{"formula": "clean Cu(100) surface", "case": "surface Cu atom (bonded to 8 Cu, and to N of the adsorbate; 0.1 Å above the adsorbate-free surface's top heavy atom; one of 2 alike) beside the adsorbed product of the step NH3 → NH2* + H* (NH3 dissociates at a bond to H), adsorbed at an areal density of 0.99/nm²", "xc": "PBEsol ΔSCF on r2SCAN+rVV10 geometries", "remark": "the product may have lower forms", "E_B(Cu 2p3/2) (E_F = 0, calibrated to one experimental line) [eV]": 932.41, "ΔBE(Cu 2p3/2) vs. the substrate peak [eV]": -0.40}